DFT results

Crystal, Space group, Functional, Result
Ca2HgCl6, C2/m, r2SCAN+rVV10, hole mass (at 13° from c) 1.3 m_e; hole mass (at 13° from the normal to the bc plane) 2.4 m_e; hole mass (along b) 2.5 m_e
C15H19AgBrN3O, P-1, r2SCAN+rVV10, hole mass (normal to the bc plane) 2.9 m_e; hole mass (along b) 28 m_e
LiNpSb2O8, Cmmm, DFT-r2SCAN, hole mass (along a) 2.7 m_e; hole mass (along b) 4.4 m_e; hole mass (along c) 16 m_e
SnV2(PO4)3, C2, r2SCAN+U, hole mass (at 6° from the normal to the ab plane) 25 m_e
K2YNb5O15, Cmmm, DFT-r2SCAN, hole mass (along c) 1.1 m_e; hole mass (along a) 4.1 m_e
CaCoF5, C2/c, r2SCAN+U, hole mass (normal to the bc plane) 1.8 m_e; hole mass (along b) 17 m_e; hole mass (along c) 50 m_e
C11H16N2O2S, P-1, r2SCAN+rVV10, hole mass (at 20° from the normal to the ac plane) 6.1 m_e; hole mass (at 10° from [10−1]) 8.0 m_e; hole mass (at 8° from [1−11]) 35 m_e
C19H11Br2NO, P-1, r2SCAN+rVV10, hole mass (at 14° from the normal to the ac plane) 2.8 m_e; hole mass (at 18° from [111]) 5.1 m_e; hole mass (at 14° from [10−1]) 20 m_e
CaAl2Se4, P4/nbm, r2SCAN+rVV10, hole mass (in the ab plane) 0.59 m_e; hole mass (along c) 1.5 m_e
C11H16Ag4I4N4, P2/c, r2SCAN+rVV10, hole mass (along b) 0.58 m_e
calcium magnesium oxide, Pnma, DFT-r2SCAN, hole mass (along a) 0.49 m_e; hole mass (along b) 8.4 m_e; hole mass (along c) 40 m_e
thallium uranate, I4/mmm, DFT-r2SCAN, hole mass (in the ab plane) 1.5 m_e; hole mass (along c) 0.30 m_e
Cs2LiInSb2, Ibam, r2SCAN+rVV10, hole mass (along a) 0.37 m_e; hole mass (along c) 0.55 m_e; hole mass (along b) 2.8 m_e
C14H10ClP, P2_1, r2SCAN+rVV10, hole mass (along b) 16 m_e; hole mass (along a) 24 m_e
SrNb8O14, Pbam, DFT-r2SCAN, hole mass (along b) 2.7 m_e; hole mass (along a) 6.1 m_e; hole mass (along c) 6.6 m_e
SrRuF6, P-1, DFT-r2SCAN, hole mass (at 23° from the normal to the ab plane) 24 m_e; hole mass (at 10° from the normal to the ac plane) 25 m_e
bismuth oxytelluride, I4/mmm, DFT-r2SCAN, hole mass (in the ab plane) 0.24 m_e; hole mass (along c) 22 m_e
AuNb(PO4)2, C2/m, DFT-r2SCAN, hole mass (at 16° from [101]) 7.7 m_e; hole mass (along b) 10 m_e; hole mass (at 19° from [10−1]) 12 m_e
K4Na2Fe(HF2)3F6, P2, r2SCAN+U, hole mass (along a) 4.8 m_e; hole mass (along b) 11 m_e
Péligot's salt (potassium chlorochromate), -, DFT-r2SCAN, hole mass (along c) 3.8 m_e; hole mass (along b) 25 m_e
PaTiI6, P-31m, r2SCAN+U+rVV10, hole mass (along c) 3.2 m_e
KNa2Ag3P2, R-3m, DFT-r2SCAN, hole mass (in the ab plane) 0.41 m_e; hole mass (along c) 1.1 m_e
LiPdF4, P2_1/c, DFT-r2SCAN, hole mass (along b) 9.6 m_e; hole mass (at 8° from c) 23 m_e
Cu2VO3(PO4), Cm, DFT-r2SCAN, hole mass (at 7° from a) 3.0 m_e; hole mass (at 7° from the normal to the ab plane) 9.8 m_e; hole mass (along b) 26 m_e
Rb2TlCo2F7, Imm2, r2SCAN+U, hole mass (along c) 24 m_e; hole mass (along a) 24 m_e
VSb3(PO4)6, P1, r2SCAN+U, hole mass (at 20° from the normal to the ac plane) 40 m_e
Ba5Co4MnO14, P2_1, r2SCAN+U, hole mass (along b) 6.0 m_e; hole mass (along a) 15 m_e
RbAgZrTe2S, P21/m, r2SCAN+rVV10, hole mass (along b) 0.23 m_e; hole mass (along [101]) 0.69 m_e; hole mass (at 10° from [10−1]) 7.5 m_e
KMo2O2F9, P2/c, r2SCAN+rVV10, hole mass (at 3° from a) 10 m_e; hole mass (along b) 16 m_e; hole mass (at 3° from the normal to the ab plane) 22 m_e
C11H11N3S2, P-1, r2SCAN+rVV10, hole mass (at 3° from the normal to the bc plane) 9.7 m_e; hole mass (at 10° from [011]) 44 m_e
Cd4ZnSe5, R3m, r2SCAN+rVV10, hole mass (in the ab plane) 0.62 m_e; hole mass (along c) 2.8 m_e
Cs4VS4, P4_2/nmc, r2SCAN+rVV10, hole mass (in the ab plane) 7.1 m_e; hole mass (along c) 2.8 m_e